* the gas-phase reaction Mo(CO)5(PF3) → Mo(CO)4(PF3) + CO: a collision-limit estimate on ωB97M(2)//PBE0-D3(BJ) (remark: not checked against measurements) log₁₀ of the upper-bound high-pressure-limit rate coefficient in s⁻¹ at 200 °C -1.4, log₁₀ of the upper-bound high-pressure-limit rate coefficient in s⁻¹ at 300 °C 1.9, log₁₀ of the upper-bound high-pressure-limit rate coefficient in s⁻¹ at 400 °C 4.2
* gas-phase reaction GeMe3(SiCl3) → GeMe3 + SiCl3: a collision-limit estimate on ωB97M(2)//PBE0-D3(BJ) (remark: not checked against measurements) log₁₀ of the upper-bound high-pressure-limit rate coefficient in s⁻¹ at 200 °C -17.0, log₁₀ of the upper-bound high-pressure-limit rate coefficient in s⁻¹ at 300 °C -10.6, log₁₀ of the upper-bound high-pressure-limit rate coefficient in s⁻¹ at 400 °C -6.1
* gas-phase reaction IrF4 → IrF3 + F: a collision-limit estimate on ωB97M-V//PBE0-D3(BJ) (remark: not checked against measurements) log₁₀ of the upper-bound high-pressure-limit rate coefficient in s⁻¹ at 200 °C -23.3, log₁₀ of the upper-bound high-pressure-limit rate coefficient in s⁻¹ at 300 °C -16.2, log₁₀ of the upper-bound high-pressure-limit rate coefficient in s⁻¹ at 400 °C -11.2
* gas-phase reaction AlCl2(OAc) → AlCl2 + OAc: a collision-limit estimate on r2SCAN-D4//PBE0-D3(BJ) (remark: not checked against measurements) log₁₀ of the upper-bound high-pressure-limit rate coefficient in s⁻¹ at 200 °C -39.2, log₁₀ of the upper-bound high-pressure-limit rate coefficient in s⁻¹ at 300 °C -28.9, log₁₀ of the upper-bound high-pressure-limit rate coefficient in s⁻¹ at 400 °C -21.7
* gas-phase reaction LiI → Li + I: a collision-limit estimate on ωB97M(2)//PBE0-D3(BJ) (remark: not checked against measurements) log₁₀ of the upper-bound high-pressure-limit rate coefficient in s⁻¹ at 200 °C -22.5, log₁₀ of the upper-bound high-pressure-limit rate coefficient in s⁻¹ at 300 °C -16.0, log₁₀ of the upper-bound high-pressure-limit rate coefficient in s⁻¹ at 400 °C -11.4
* gas-phase reaction BiEt2 → BiEt + Et: a collision-limit estimate on ωB97M(2)//PBE0-D3(BJ) (remark: not checked against measurements) log₁₀ of the upper-bound high-pressure-limit rate coefficient in s⁻¹ at 200 °C 1.9, log₁₀ of the upper-bound high-pressure-limit rate coefficient in s⁻¹ at 300 °C 5.0, log₁₀ of the upper-bound high-pressure-limit rate coefficient in s⁻¹ at 400 °C 7.1
* gas-phase reaction MoO2H2 → MoO2H + H: a collision-limit estimate on PBE0-D3(BJ) (remark: not checked against measurements) log₁₀ of the upper-bound high-pressure-limit rate coefficient in s⁻¹ at 200 °C -14.6, log₁₀ of the upper-bound high-pressure-limit rate coefficient in s⁻¹ at 300 °C -9.0, log₁₀ of the upper-bound high-pressure-limit rate coefficient in s⁻¹ at 400 °C -5.2
* gas-phase reaction BiH2(OMe) → BiH2 + OMe: a collision-limit estimate on r2SCAN-D4//PBE0-D3(BJ) (remark: not checked against measurements) log₁₀ of the upper-bound high-pressure-limit rate coefficient in s⁻¹ at 200 °C -5.4, log₁₀ of the upper-bound high-pressure-limit rate coefficient in s⁻¹ at 300 °C -1.3, log₁₀ of the upper-bound high-pressure-limit rate coefficient in s⁻¹ at 400 °C 1.5
* gas-phase reaction ZnMe(SH) → ZnMe + SH: a collision-limit estimate on CCSD(T)//PBE0-D3(BJ) (remark: not checked against measurements) log₁₀ of the upper-bound high-pressure-limit rate coefficient in s⁻¹ at 200 °C -24.2, log₁₀ of the upper-bound high-pressure-limit rate coefficient in s⁻¹ at 300 °C -17.0, log₁₀ of the upper-bound high-pressure-limit rate coefficient in s⁻¹ at 400 °C -12.0
* gas-phase reaction AlBr2 → AlBr + Br: a collision-limit estimate on r2SCAN-D4//PBE0-D3(BJ) (remark: not checked against measurements) log₁₀ of the upper-bound high-pressure-limit rate coefficient in s⁻¹ at 200 °C -13.9, log₁₀ of the upper-bound high-pressure-limit rate coefficient in s⁻¹ at 300 °C -8.8, log₁₀ of the upper-bound high-pressure-limit rate coefficient in s⁻¹ at 400 °C -5.3
* gas-phase reaction Cr(iPr-amd)3 → Cr(iPr-amd)2 + iPr-amd, iPr-amd: N,N'-diisopropylacetamidinato: a collision-limit estimate on ωB97M-V//PBE0-D3(BJ) (remark: not checked against measurements) log₁₀ of the upper-bound high-pressure-limit rate coefficient in s⁻¹ at 200 °C -10.5, log₁₀ of the upper-bound high-pressure-limit rate coefficient in s⁻¹ at 300 °C -4.8, log₁₀ of the upper-bound high-pressure-limit rate coefficient in s⁻¹ at 400 °C -0.7
* gas-phase reaction Pd(dmap)2 → Pd(dmap) + dmap, dmap: 1-dimethylamino-2-propoxo: a collision-limit estimate on ωB97M(2)//PBE0-D3(BJ) (remark: not checked against measurements; far from the other functionals) log₁₀ of the upper-bound high-pressure-limit rate coefficient in s⁻¹ at 200 °C -25.3, log₁₀ of the upper-bound high-pressure-limit rate coefficient in s⁻¹ at 300 °C -16.9, log₁₀ of the upper-bound high-pressure-limit rate coefficient in s⁻¹ at 400 °C -11.0